DFT results

Within r2SCAN+rVV10 shifted to the HSE06 gap, rhombohedral BaSrPI [R3m] is found to have a calculated onset above band gap of 0.03 eV, an onset of direct absorption at 10 per μm of 2.71 eV, a direct absorption at 589 nm of 0.00 per μm and an efficiency of an ideal solar cell 0.5 μm thick by direct absorption of 19.0 %.